Sc4Co2Au(0001) surface in R-3m, thickness t = 21.3 Å
functional: LDA
DOS near E_F (about ±0.2 eV): 0.652 states/eV per atom

CoAsTe(0 0 1) surface in P213, thickness t = 8.9 Å
functional: LDA
remark: doubtful: it includes the strain energy of another functional's geometry
surface formation energy: 1.0 J/m2

1T-vanadium(IV) sulfide, substitutional gallium impurity at the vanadium site (Ga_V), site fraction 1/9
functional: LDA
DOS near E_F (about ±0.4 eV): 0.665 states/eV per atom
degree of spin polarisation around E_F: 6.95 %
net magnetic moment of the simulation cell (spin only): 2.698 μB
maximum spin magnetic moment on a single atom: 0.350 μB

zircon-type bismuth vanadium tetraoxide(1 0 0) surface, thickness t = 11.0 Å
functional: GGA-PBEsol
surface formation energy: 0.3 J/m2

ordered Sn0.0625Si0.4375Ge0.5 in P3m1, substitutional bismuth impurity at the silicon site (Bi_Si) (site 1 of 3), with 14.3% bismuth
functional: HSE
calculated occupied-unoccupied gap: 0.000 eV

Ge4MgSb15Te28 in P3m1
functional: r2SCAN+rVV10
calculated widest DOS gap near the Fermi level E_F: 0.421 eV
calculated occupied-unoccupied gap: 0.000 eV

Co2PdNi5 in Pbam
functional: r²SCAN
DOS near E_F (about ±0.4 eV): 1.088 states/eV per atom
degree of spin polarisation around E_F: -75.38 %
maximum spin magnetic moment on a single atom: 2.119 μB

NiTa2O6 in P42/mnm, Pb substituting for Ni, 1 in 4
functional: r2SCAN0
calculated widest DOS gap near the Fermi level E_F: 3.154 eV
calculated occupied-unoccupied gap: 3.154 eV
net magnetic moment of the simulation cell (spin only): 6 μB
maximum spin magnetic moment on a single atom: 1.804 μB

Pd2Sn4Sb in R-3m, substitutional copper impurity at the palladium site (Cu_Pd), site fraction 1/8
functional: r²SCAN
a: 4.496 Å
c-axis lattice parameter: 28.84 Å
average bond length at the dopant site (8 nearest neighbors): 2.788 Å
lattice volume change on a per-atom basis: -0.323 %

TiSi4TaC6 in P3m1, neutral Ti vacancy, 48-atom cell
functional: HSE
DOS near E_F (about ±0.4 eV): 0.181 states/eV per atom

CuHgSI in Pna21, (010) surface, 8.3 Å film
functional: HSE
electron affinity: 3.9 eV

Ge2Si5C in P3m1, substitutional gallium impurity at the silicon site (Ga_Si) (site 3 of 5), with 5% gallium
functional: r²SCAN
a: 3.706 Å
c-axis lattice parameter: 12.36 Å
average bond length at the dopant site (4 nearest neighbors): 2.371 Å
lattice volume change on a per-atom basis: 0.129 %

La3Cr2N6(1 0 1) surface in I4/mmm, thickness t = 3.7 Å
functional: HSE
remark: doubtful
net magnetic moment μ: 0.3 Bohr magnetons per atom

Cu2CdGeSSe3(0 1 0) surface in Cm, thickness t = 16.0 Å
functional: r2SCAN+D3(BJ)
calculated VBM–CBM gap: 0.8 eV

AuCuF6(11-20) surface in R-3, thickness t = 10.6 Å
functional: HSE
remark: doubtful
calculated VBM–CBM gap: 1.0 eV

ordered Cs0.5Rb0.5K2OCl in P4/m
functional: SCAN0
remark: doubtful: the cell and its end members may not have kept one structure
mixing enthalpy with respect to P4/mbm RbK2OCl and P4/mbm CsK2OCl: 3.384 meV atom⁻¹

Co3Pd, (0001)-oriented film, slab thickness of about 8 Å
functional: TM
DOS near E_F (about ±0.2 eV): 0.728 states/eV per atom
degree of spin polarisation around E_F: -64.37 %
maximum spin magnetic moment on a single atom: 1.877 μB

R-diniobium pentoxide(0 1 0) surface in C2/m, thickness t = 5.7 Å
functional: GGA-PBEsol
electron affinity: 3.9 eV
experiment: Nb2O5 (phase not stated): electron affinity 4.25 eV (from conduction band minimum versus vacuum)

ordered Na0.5Li0.5SnBr3 in R3, neutral sodium-on-tin antisite defect (Na_Sn) (site 1 of 2), supercell of 30 atoms
functional: r²SCAN
remark: doubtful: the moment doesn't fit the electron count, so bands are partly filled on this k-mesh
calculated widest DOS gap near the Fermi level E_F: 2.476 eV
calculated occupied-unoccupied gap: 0.000 eV

ordered Sn0.4375Ge0.5625 in P1, neutral vacancy on the tin sublattice (V_Sn) (site 6 of 7), Sn-rich case, periodic cell with 32 atoms
functional: r2SCAN+rVV10
remark: doubtful: it includes the strain energy of another functional's geometry
formation enthalpy: 1.9 eV

ScAgAs2, (101)-oriented film, slab thickness of about 11 Å, indexed in the ordered cell, Ag atoms nearest the surface replaced with Cd
functional: GGA-PBEsol
mean NN distance: 2.679 Å
distance between the outermost atomic planes: 9.704 Å
distance from a substituent to the closest unsubstituted atom of the slab: 2.642 Å

ordered Ta2W0.5Mo0.5(1 1 0) surface in P4/mmm, thickness t = 9.1 Å
functional: r2SCAN+SOC
surface formation energy: 2.8 J/m2

Sc2SnO2(1 0 0) surface in I4/mmm, thickness t = 3.6 Å
functional: GGA-PBEsol
surface formation energy: 1.0 J/m2

WCoGe in Pnma
functional: r2SCAN+rVV10
E_f: 0.1 eV per atom